Calculated properties

Q: What does DFT-r2SCAN give for C on Si's site next to S on C's site in 4H-SiC (space group P63mc) (4H polytype, charge 0, on the C site with 4 Si at 1.88 to 1.90 Å and the Si site with 4 C at 1.88 to 1.89 Å) (remark: such values missed their lab check)?
A: The C 1s EB(defective) − EB(pristine) in the initial-state picture for an atom 1.3 Å from the defect centre is 1.73 eV, the mean initial-state C 1s binding energy shift of 3 atoms at 2.0 Å from the defect centre, relative to the pristine crystal is 0.52 eV, the mean initial-state C 1s binding energy shift of 2 atoms at 3.4 Å from the defect centre, relative to the pristine crystal is 0.18 eV and the mean initial-state C 1s binding energy shift of 3 atoms at 4.1 Å from the defect centre, relative to the pristine crystal is -0.32 eV.

Task: estimate the DFT-r2SCAN result for Mg on C's site next to Sn on C's site in C (space group Fd-3m) (charge -2) (remark: such values missed their lab check; one k-point can split like atoms by about 0.3 eV).
Answer: C 1s binding energy shift from the defect-free crystal in the initial-state approximation, for one atom 2.8 Å from the defect centre (lower value of 2 site types at this distance) -4.36 eV, C 1s BE shift vs. defect-free bulk in the initial-state approximation (single atom 2.8 Å from the defect centre, higher-valued of 2 environments at this distance) -2.83 eV, initial-state C 1s core-level binding energy shift relative to the pristine crystal, averaged over 2 atoms at 3.0 Å from the defect center (lower value of 2 inequivalent site types at that distance) -1.24 eV and C 1s BE shift vs. defect-free bulk in the initial-state approximation (single atom 3.0 Å from the defect centre, higher-valued of 2 environments at this distance) -0.66 eV